Calculated properties

r²SCAN run on Ta3MoAs4P4 (Cm, no. 8), neutral tantalum monovacancy (next to 5 As, 3 P and 3 Ta), 36-atom cell finished: average outward displacement of the defect's nearest neighbors = -0.003 angstrom, displacement d_max of the most displaced host atom = 0.086 angstrom
r²SCAN run on Rh2CoAl (P3m1), (11-20) surface, 8.0 Å film finished: net spin moment = 0.58 μ_B/atom
HISS+SOC run on CdHg3ZnS5 (Cm, no. 8), neutral sulfur monovacancy (site 2 of 5), 30-atom cell finished: computed largest energy gap near the Fermi level = 1.650 eV, computed HOMO-LUMO gap = 1.650 eV
GGA-PBEsol run on Cu2MnSiS4 (I-42m, no. 121), silicon-site indium, 1 in 5 finished: total spin magnetic moment of the cell = 24 μ_B, largest on-site spin moment = 4.096 μ_B
r²SCAN run on Mg2ZnWO6 (R3, no. 146), magnesium-site gold (site 2 of 2), 1 in 8 finished: unit cell dimension a = 5.206 angstrom, c lattice constant = 13.96 angstrom, average bond length at the dopant site (6 nearest neighbors) = 2.249 angstrom, relative variation of the volume per atom = 2.664 %
GGA-PBEsol run on YInSnBr6(11-20) (P312, no. 149), 3.7 Å film finished: E_vac − E_VBM = 6.11 eV
AM05 run on wurtzite MgSe (P63mc) finished: computed largest energy gap near the Fermi level = 2.736 eV, computed HOMO-LUMO gap = 2.736 eV; vs experimental value: MgSe (zincblende, F-43m): band gap = 4.0 eV
DFT-LDA run on BaPd3Ga4 (P4/mmm), Au substituting for Pd (8-fold site), 16.7% Au finished: DOS near E_F (about ±0.4 eV) = 0.427 states/eV per atom
MGGAC run on RbKAg2Te2 (P-3m1, no. 164), silver-site lead, 1 in 8 finished: total spin magnetic moment of the cell = 1 μ_B, largest on-site spin moment = 0.300 μ_B
GGA-PBEsol run on CaAg2Ga(100) (Pnma, no. 62), 3.9 Å film finished: computed energy gap = 0.00 eV
r2SCAN-L run on SrNb6Sn6 (P6/mmm, no. 191), neutral niobium antisite on the tin site (site 3 of 3), 26-atom cell finished: DOS near E_F (about ±0.4 eV) = 0.625 states/eV per atom
MACE-MPA-0 (machine-learned potential) run on MnAl4 (I4/m) finished: V/N = 14.0 Å^3/atom
MACE-MPA-0 (machine-learned potential) run on Ta2V3Ni (R-3m, no. 166), neutral nickel monovacancy, 24-atom cell, from the pure elements finished: defect formation enthalpy ΔH_f = 2.63 eV
mBEEF run on CaNiN (calcium nickel nitride) (P42/mmc, no. 131) finished: DOS near E_F (about ±0.4 eV) = 0.472 states/eV per atom
r²SCAN run on Sr3Y2Pt4 (C2/m, no. 12) finished: DOS near E_F (about ±0.4 eV) = 0.542 states/eV per atom
GGA-PBEsol run on W4Mo5 (I4/mmm, no. 139) finished: DOS near E_F (about ±0.2 eV) = 0.543 states/eV per atom
GGA-PBEsol run on Ag2SnSi3As6 (P1, no. 1) finished: enthalpy of formation = 0.03 eV per atom
r2SCAN+SOC run on Cu2GeS3 (Imm2), (010) surface, 22.1 Å film (remark: doubtful: it includes the strain energy of another functional's geometry) finished: surface energy per unit area = 0.38 J/m²
HSE run on BaScAuS3 (P21/m, no. 11), neutral sulfur monovacancy (next to 1 Au and 2 Sc), 48-atom cell finished: computed largest energy gap near the Fermi level = 1.811 eV, computed HOMO-LUMO gap = 1.811 eV
SCAN run on Mg4CdTe5 (R3m), (11-20) surface, 4.6 Å film (remark: doubtful: it includes the strain energy of another functional's geometry) finished: surface energy per unit area = 0.32 J/m²
r²SCAN run on HfMoO4 (Cmmm, no. 65), neutral molybdenum monovacancy, 24-atom cell (remark: doubtful: the average over energy may be far from the value at the Fermi level itself, and can even change the other way) finished: DOS near E_F (about ±0.4 eV) = 0.139 states/eV per atom, spin polarization near the Fermi level = 65.66 %
GGA-PBEsol run on Ag2Zn2TeO6 (C2/m, no. 12) finished: m_e* = 0.48 m_e
BEEF-vdW run on MgGa2Se2Te2 (C2, no. 5), magnesium-site indium, 1 in 5 (remark: doubtful: it includes the strain energy of another functional's geometry) finished: energy of substitution = 1.85 eV
MACE-MPA-0 (machine-learned potential) run on Sc3CuZn3Si2 (P31m, no. 157), neutral scandium monovacancy, 27-atom cell, from the pure elements finished: defect formation enthalpy ΔH_f = 2.86 eV